Computed values

Crystal, Space group, Theory, Result
trigonal Y2TeO6, P321, "a calculation of effective masses (r²SCAN on HSE06's structure, without spin-orbit coupling)", energy separation between the VBM and the opposite-spin valence band edge 0.00 eV
rhombohedral ScAgSe2, R-3m, "a calculation of effective masses (r²SCAN on HSE06's structure, without spin-orbit coupling)", energy separation between the VBM and the opposite-spin valence band edge 0.00 eV; r2SCAN mean effective mass m* of the heavier carrier type 1.24 mₑ
orthorhombic Mg3K2SiP4, C222, "a calculation of effective masses (r²SCAN on HSE06's structure, without spin-orbit coupling)", energy separation between the VBM and the opposite-spin valence band edge 0.00 eV; r2SCAN mean effective mass m* of the heavier carrier type 0.89 mₑ
Mg2In3Sb4Cl, I-4m2, "a calculation of effective masses (r²SCAN on HSE06's structure, without spin-orbit coupling)", energy separation between the VBM and the opposite-spin valence band edge 0.00 eV; r2SCAN mean effective mass m* of the heavier carrier type 1.02 mₑ
tetragonal GaCuGe2P4, I-4, "a calculation of effective masses (r²SCAN on HSE06's structure, without spin-orbit coupling)", energy separation between the VBM and the opposite-spin valence band edge 0.00 eV; r2SCAN mean effective mass m* of the heavier carrier type 0.37 mₑ
orthorhombic GaInO3, Pna21, "a calculation of effective masses (r²SCAN on HSE06's structure, without spin-orbit coupling)", energy separation between the VBM and the opposite-spin valence band edge 0.00 eV
LiNbO3-type SnZnO3, R3c, "a calculation of effective masses (r²SCAN on HSE06's structure, without spin-orbit coupling)", energy separation between the VBM and the opposite-spin valence band edge 0.00 eV
Ag4P2S7, C2/c, "a calculation of effective masses (r²SCAN on HSE06's structure, without spin-orbit coupling)", energy separation between the VBM and the opposite-spin valence band edge 0.00 eV
hexagonal YKO2, P63/mmc, "a calculation of effective masses (r²SCAN on HSE06's structure, without spin-orbit coupling)", energy separation between the VBM and the opposite-spin valence band edge 0.00 eV
Cu9Ga13S24, P-4, "a calculation of effective masses (r²SCAN on HSE06+D3's structure, without spin-orbit coupling)", energy separation between the VBM and the opposite-spin valence band edge 0.00 eV
In2GeSiO6, P312, "a calculation of effective masses (r²SCAN on HSE06's structure, without spin-orbit coupling)", energy separation between the VBM and the opposite-spin valence band edge 0.00 eV
monoclinic Cd2Si2SbAs3, C2, "a calculation of effective masses (r²SCAN on HSE06's structure, without spin-orbit coupling)", energy separation between the VBM and the opposite-spin valence band edge 0.00 eV; r2SCAN mean effective mass m* of the heavier carrier type 0.25 mₑ
monoclinic Ga2CuSi2As5, C2, "a calculation of effective masses (r²SCAN on HSE06's structure, without spin-orbit coupling)", energy separation between the VBM and the opposite-spin valence band edge 0.00 eV; r2SCAN mean effective mass m* of the heavier carrier type 0.30 mₑ
In2O2(CO3), Cmcm, "a calculation of effective masses (r²SCAN on HSE06's structure, without spin-orbit coupling)", energy separation between the VBM and the opposite-spin valence band edge 0.00 eV
InAlSe3, Cmc21, "a calculation of effective masses (r²SCAN on HSE06+D3's structure, without spin-orbit coupling)", energy separation between the VBM and the opposite-spin valence band edge 0.00 eV
Na2CO3, C2/m, "a calculation of effective masses (r²SCAN on HSE06's structure, without spin-orbit coupling)", energy separation between the VBM and the opposite-spin valence band edge 0.00 eV
monoclinic SnSr3SeS3, Cm, "a calculation of effective masses (r²SCAN on HSE06's structure, without spin-orbit coupling)", energy separation between the VBM and the opposite-spin valence band edge 0.00 eV; r2SCAN mean effective mass m* of the heavier carrier type 0.19 mₑ
monoclinic TaBiSrBaO6, Pc, "a calculation of effective masses (r²SCAN on HSE06's structure, without spin-orbit coupling)", energy separation between the VBM and the opposite-spin valence band edge 0.00 eV
rhombohedral GaPSe3, R-3, "a calculation of effective masses (r²SCAN on HSE06+D3's structure, without spin-orbit coupling)", energy separation between the VBM and the opposite-spin valence band edge 0.00 eV
trigonal ZnBaO2, P3121, "a calculation of effective masses (r²SCAN on HSE06's structure, without spin-orbit coupling)", energy separation between the VBM and the opposite-spin valence band edge 0.00 eV
tetragonal SnHfBa2O6, P4/mmm, "a calculation of effective masses (r²SCAN on HSE06's structure, without spin-orbit coupling)", energy separation between the VBM and the opposite-spin valence band edge 0.00 eV
β-Mg3As2, P-3m1, "a calculation of effective masses (r²SCAN on HSE06's structure, without spin-orbit coupling)", energy separation between the VBM and the opposite-spin valence band edge 0.00 eV; r2SCAN mean effective mass m* of the heavier carrier type 0.32 mₑ
monoclinic Zn2P2Se6, C2/m, "a calculation of effective masses (r²SCAN on HSE06+D3's structure, without spin-orbit coupling)", energy separation between the VBM and the opposite-spin valence band edge 0.00 eV
rhombohedral GaSiSe3, R-3, "a calculation of effective masses (r²SCAN on HSE06+D3's structure, without spin-orbit coupling)", energy separation between the VBM and the opposite-spin valence band edge 0.00 eV